crystal & space group & method & density of states within about 0.2 eV of the Fermi level [states/eV per atom] & mean Fermi velocity [10⁵ m/s] \\
\hline
B2 TaRu & Pm-3m & GGA-PBEsol & 1.539 & 3.473 \\